Computed values

Q: What does scalar-relativistic Hartree-Fock give for an isolated neutral Cl–Ti atom pair (lowest electronic state found, relative to the separate atoms) (remark: not checked against measurements)?
A: The interaction energy (0.2 Å apart) is 7296.5 eV, the interaction energy (0.25 Å apart) is 4700.9 eV, the interaction energy (0.3 Å apart) is 3118.4 eV, the interaction energy (0.35 Å apart) is 2128.1 eV, the interaction energy (0.4 Å apart) is 1508.4 eV and the interaction energy (0.45 Å apart) is 1106.2 eV.

Task: estimate the scalar-relativistic ωB97M-V result for an isolated neutral P–La atom pair (lowest electronic state found, relative to the separate atoms) (remark: not checked against measurements).
Answer: interaction energy (1.2 Å apart) 70.90 eV, interaction energy (1.3 Å apart) 46.77 eV, interaction energy (1.4 Å apart) 29.79 eV, interaction energy (1.5 Å apart) 18.10 eV, interaction energy (1.6 Å apart) 10.24 eV and interaction energy (1.8 Å apart) 1.430 eV

Q: What does scalar-relativistic ωB97M-V give for an isolated neutral Cr–Mo atom pair (lowest electronic state found, relative to the separate atoms) (remark: not checked against measurements)?
A: The interaction energy (0.25 Å apart) is 10319.5 eV, the interaction energy (0.3 Å apart) is 6819.8 eV, the interaction energy (0.35 Å apart) is 4543.8 eV, the interaction energy (0.4 Å apart) is 3161.2 eV, the interaction energy (0.45 Å apart) is 2269.8 eV and the interaction energy (0.5 Å apart) is 1662.4 eV.

Q: What does scalar-relativistic Hartree-Fock give for an isolated neutral C–Na atom pair (lowest electronic state found, relative to the separate atoms) (remark: not checked against measurements)?
A: The interaction energy (0.07 Å apart) is 8670.7 eV, the interaction energy (0.1 Å apart) is 5175.9 eV, the interaction energy (0.125 Å apart) is 3635.9 eV, the interaction energy (0.15 Å apart) is 2673.4 eV, the interaction energy (0.2 Å apart) is 1601.7 eV and the interaction energy (0.25 Å apart) is 1065.2 eV.

Task: estimate the scalar-relativistic r2SCAN result for an isolated neutral B–Hg atom pair (lowest electronic state found, relative to the separate atoms) (remark: not checked against measurements).
Answer: interaction energy (0.2 Å apart) 6352.0 eV, interaction energy (0.25 Å apart) 3926.9 eV, interaction energy (0.3 Å apart) 2586.0 eV, interaction energy (0.35 Å apart) 1758.4 eV, interaction energy (0.4 Å apart) 1229.9 eV and interaction energy (0.45 Å apart) 886.1 eV

Q: What does scalar-relativistic MP2 give for an isolated pair of neutral Mo and Sn atoms (lowest electronic state found, relative to the separate atoms) (remark: not checked against measurements)?
A: The interaction energy (0.4 Å apart) is 5702.5 eV, the interaction energy (0.45 Å apart) is 4079.4 eV, the interaction energy (0.5 Å apart) is 3024.9 eV, the interaction energy (0.6 Å apart) is 1739.3 eV, the interaction energy (0.7 Å apart) is 1012.5 eV and the interaction energy (0.8 Å apart) is 596.2 eV.

Task: estimate the scalar-relativistic PBE0 result for an isolated neutral Be–Ba atom pair (lowest electronic state found, relative to the separate atoms) (remark: not checked against measurements).
Answer: interaction energy (0.125 Å apart) 10144.6 eV, interaction energy (0.15 Å apart) 7407.3 eV, interaction energy (0.2 Å apart) 4333.9 eV, interaction energy (0.25 Å apart) 2709.6 eV, interaction energy (0.3 Å apart) 1791.4 eV and interaction energy (0.35 Å apart) 1248.7 eV

Q: What does scalar-relativistic CCSD(T) give for an isolated pair of neutral In and Xe atoms (lowest electronic state found, relative to the separate atoms) (remark: not checked against measurements)?
A: The interaction energy (0.45 Å apart) is 4882.2 eV, the interaction energy (0.5 Å apart) is 3619.1 eV, the interaction energy (0.7 Å apart) is 1208.9 eV, the interaction energy (0.9 Å apart) is 490.3 eV, the interaction energy (1 Å apart) is 313.4 eV and the interaction energy (1.1 Å apart) is 203.2 eV.

Q: What does scalar-relativistic MP2 give for an isolated neutral Ne–Ca atom pair (lowest electronic state found, relative to the separate atoms) (remark: not checked against measurements)?
A: The interaction energy (0.125 Å apart) is 10094.0 eV, the interaction energy (0.15 Å apart) is 7397.5 eV, the interaction energy (0.2 Å apart) is 4294.6 eV, the interaction energy (0.25 Å apart) is 2689.5 eV, the interaction energy (0.3 Å apart) is 1800.1 eV and the interaction energy (0.35 Å apart) is 1276.8 eV.

Task: estimate the scalar-relativistic Hartree-Fock result for an isolated neutral Na–Au atom pair (lowest electronic state found, relative to the separate atoms) (remark: not checked against measurements).
Answer: interaction energy (0.6 Å apart) 725.1 eV, interaction energy (0.7 Å apart) 428.5 eV, interaction energy (0.8 Å apart) 263.3 eV, interaction energy (0.9 Å apart) 166.7 eV, interaction energy (1 Å apart) 107.6 eV and interaction energy (1.1 Å apart) 70.05 eV

Q: What does scalar-relativistic MP2 give for an isolated pair of neutral Na and V atoms (lowest electronic state found, relative to the separate atoms) (remark: not checked against measurements)?
A: The interaction energy (1.6 Å apart) is 4.830 eV.

Q: What does scalar-relativistic LDA give for an isolated neutral Ta–W atom pair (lowest electronic state found, relative to the separate atoms) (remark: not checked against measurements; lacks spin-orbit coupling, which matters here)?
A: The interaction energy (1.8 Å apart) is -4.077 eV and the interaction energy (2 Å apart) is -6.267 eV.

Task: estimate the scalar-relativistic Hartree-Fock result for an isolated neutral Mo–Te atom pair (lowest electronic state found, relative to the separate atoms) (remark: not checked against measurements).
Answer: interaction energy (2.4 Å apart) -0.232 eV

Task: estimate the scalar-relativistic MP2 result for an isolated pair of neutral Li and Ca atoms (lowest electronic state found, relative to the separate atoms) (remark: not checked against measurements).
Answer: interaction energy (0.3 Å apart) 673.3 eV, interaction energy (0.35 Å apart) 471.7 eV, interaction energy (0.4 Å apart) 339.2 eV, interaction energy (0.45 Å apart) 250.8 eV, interaction energy (0.5 Å apart) 190.7 eV and interaction energy (0.6 Å apart) 119.6 eV

Task: estimate the scalar-relativistic CCSD(T) result for an isolated pair of neutral La and W atoms (lowest electronic state found, relative to the separate atoms) (remark: not checked against measurements; lacks spin-orbit coupling, which matters here).
Answer: interaction energy (1.8 Å apart) 3.911 eV and interaction energy (2 Å apart) -1.327 eV

Q: What does scalar-relativistic ωB97M-V give for an isolated neutral Al–Nb atom pair (lowest electronic state found, relative to the separate atoms) (remark: not checked against measurements)?
A: The interaction energy (0.2 Å apart) is 9910.5 eV, the interaction energy (0.25 Å apart) is 6092.9 eV, the interaction energy (0.3 Å apart) is 3968.9 eV, the interaction energy (0.35 Å apart) is 2729.3 eV, the interaction energy (0.4 Å apart) is 1963.2 eV and the interaction energy (0.45 Å apart) is 1445.6 eV.

Q: What does scalar-relativistic r2SCAN give for an isolated neutral Pd–W atom pair (lowest electronic state found, relative to the separate atoms) (remark: not checked against measurements)?
A: The interaction energy (0.4 Å apart) is 7666.3 eV, the interaction energy (0.45 Å apart) is 5303.5 eV, the interaction energy (0.5 Å apart) is 3740.8 eV, the interaction energy (0.6 Å apart) is 2009.3 eV, the interaction energy (0.7 Å apart) is 1146.4 eV and the interaction energy (0.8 Å apart) is 666.3 eV.

Q: What does scalar-relativistic CCSD(T) give for an isolated pair of neutral Li and Be atoms (lowest electronic state found, relative to the separate atoms) (remark: not checked against measurements)?
A: The interaction energy (0.6 Å apart) is 34.14 eV, the interaction energy (0.7 Å apart) is 22.26 eV, the interaction energy (0.8 Å apart) is 15.63 eV, the interaction energy (0.9 Å apart) is 11.71 eV, the interaction energy (1 Å apart) is 9.201 eV and the interaction energy (1.1 Å apart) is 7.326 eV.

Task: estimate the scalar-relativistic PBE0 result for an isolated neutral Sc–Kr atom pair (lowest electronic state found, relative to the separate atoms) (remark: not checked against measurements).
Answer: interaction energy (0.25 Å apart) 8165.6 eV, interaction energy (0.3 Å apart) 5341.3 eV, interaction energy (0.35 Å apart) 3708.8 eV, interaction energy (0.4 Å apart) 2610.7 eV, interaction energy (0.45 Å apart) 1836.0 eV and interaction energy (0.5 Å apart) 1331.0 eV

Task: estimate the scalar-relativistic r2SCAN result for an isolated neutral Ni–Pb atom pair (lowest electronic state found, relative to the separate atoms) (remark: not checked against measurements; lacks spin-orbit coupling, which matters here).
Answer: interaction energy (1.6 Å apart) 10.80 eV, interaction energy (1.8 Å apart) 2.400 eV, interaction energy (2 Å apart) -0.898 eV and interaction energy (2.2 Å apart) -2.047 eV

Task: estimate the scalar-relativistic r2SCAN result for an isolated pair of neutral Ge and Ag atoms (lowest electronic state found, relative to the separate atoms) (remark: not checked against measurements).
Answer: interaction energy (1.3 Å apart) 39.90 eV, interaction energy (1.4 Å apart) 24.64 eV, interaction energy (1.5 Å apart) 15.02 eV, interaction energy (1.6 Å apart) 8.721 eV, interaction energy (1.8 Å apart) 2.062 eV and interaction energy (2 Å apart) -0.652 eV

Task: estimate the scalar-relativistic MP2 result for an isolated pair of neutral Ge and Hf atoms (lowest electronic state found, relative to the separate atoms) (remark: not checked against measurements; lacks spin-orbit coupling, which matters here).
Answer: interaction energy (1 Å apart) 173.5 eV, interaction energy (1.1 Å apart) 109.7 eV, interaction energy (1.2 Å apart) 69.53 eV, interaction energy (1.3 Å apart) 44.09 eV, interaction energy (1.4 Å apart) 27.75 eV and interaction energy (1.5 Å apart) 17.14 eV

Q: What does scalar-relativistic PBE0 give for an isolated neutral Cu–Nb atom pair (lowest electronic state found, relative to the separate atoms) (remark: not checked against measurements)?
A: The interaction energy (1.3 Å apart) is 27.83 eV, the interaction energy (1.4 Å apart) is 17.23 eV, the interaction energy (1.5 Å apart) is 10.56 eV, the interaction energy (1.6 Å apart) is 6.315 eV, the interaction energy (1.8 Å apart) is 1.750 eV and the interaction energy (2 Å apart) is -0.317 eV.

Task: estimate the scalar-relativistic CCSD(T) result for an isolated neutral Ge–Br atom pair (lowest electronic state found, relative to the separate atoms) (remark: not checked against measurements).
Answer: interaction energy (1.1 Å apart) 80.99 eV, interaction energy (1.2 Å apart) 52.72 eV, interaction energy (1.3 Å apart) 33.84 eV, interaction energy (1.4 Å apart) 21.06 eV, interaction energy (1.5 Å apart) 12.40 eV and interaction energy (1.6 Å apart) 6.581 eV